compound & space group & functional & result \\
\hline
scheelite strontium tungsten oxide & I4₁/a, #88 & DFT-HSE06 & computed E_g^dir 6.07 eV \\
manganic hydroxide & P1, #1 & r²SCAN+U+rVV10 & largest atomic magnetic moment 3.32 μ_B; saturation magnetization 0.00 T; energy advantage of parallel spin alignment over the best alternative arrangement -13 meV per magnetic atom \\
TiAlGe & I41/amd & DFT-r2SCAN & mass per unit volume 5.14 g/cc; decomposition energy ΔE_d (compound minus competing phases) 155 meV/atom; cohesive energy 4.39 eV per atom; N(E_F) 0.57 per eV per atom \\
CaCdB₂O₅ & P1, #1 & DFT-HSE06 & computed E_g^dir 4.92 eV \\